Compound; Symmetry; Theory; Remark; Enthalpy of formation [eV per atom]
Li2SiSe3; Cc; PBEsol; -; -0.86
GdCuSTe; R-3m; PBEsol; -; -1.16
In3GaP2Sb2; Amm2; MACE-MPA-0 (machine-learned potential); -; -0.15
CeZnGe; P63/mmc; SevenNet-l3i5 (machine-learned potential); -; -0.57
UPt2In; Fm-3m; LDA; not the ground state; -0.46
WCu3; Immm; RPA@r2SCAN; -; 0.47
La2Al4Si4ON; P4/mmm; MS1; doubtful: it includes the strain energy of another functional's geometry; -0.45
CaTlO3; Pm-3m; RPA@r2SCAN; -; -1.15